Simulation summary

formula	space group	case	functional	remark	result
YGa2Al3N6	P3m1	-	DFT-PBEsol	-	average electron effective mass 0.26 m_0
Al4PAs3	Amm2	-	DFT-PBE	without LO-TO splitting	highest optical phonon frequency at Γ 390 cm⁻¹
TaNbP4	Cm	+1.5% uniaxial strain along [100]	PET-OMat-S (machine-learned potential)	-	V/N 16.3 Å³ per atom
SnSi4C5	R3m	-	PET-OMat-S (machine-learned potential)	-	wavenumber of the lowest-lying optical phonon at the Brillouin zone centre (negative if imaginary) 105.0 cm⁻¹
SnGe	C2/m	+1.5% biaxial strain in the (010) plane	DFT-PBEsol	-	wavenumber of the lowest-lying optical phonon at the Brillouin zone centre (negative if imaginary) 46.20 cm⁻¹
HfVTiN3	P-3m1	P-3m1 order with 0% unlike pairs	DFT-PBE	doubtful: it includes the strain energy of another functional's geometry	energy relative to the ordered P3m1 structure 5.181 meV per atom
HfNb3Si4	Pm	+2.4% uniaxial strain along [100]	DFT (LDA)	-	N(E) within ~0.2 eV of EF 0.532 states/eV per atom
hexagonal La2O3	P-3m1	-1% biaxial strain in the (0001) plane	DFT-PBEsol	-	elastic strain energy 2.525 meV per atom; average in-plane normal stress (+ tensile, − compressive) -2.456 GPa